DFT results

[rev-vdW-DF2//r2SCAN+rVV10] Ti(NEtMe)4 adsorbed on α-cristobalite SiO2(101) with 4.9 single silanols per nm², coverage 0.61 × 10¹⁴ cm⁻², molecular state (remark: the same calculation in r2SCAN+rVV10 missed its lab check; at best metastable, as a reacted form is lower in r2SCAN+rVV10): adsorption energy (negative if bound) = -1.10 eV
[RPBE-D3//r2SCAN+rVV10] HI on Si(100)-(2×1) bearing an OH–H pair on every dimer in the same-side (non-alternating) arrangement along the row, coverage 0.85 × 10¹⁴ cm⁻², molecular state (remark: not checked against measurements; at best metastable, as a reacted form is lower in r2SCAN+rVV10): adsorption energy (negative if bound) = -0.28 eV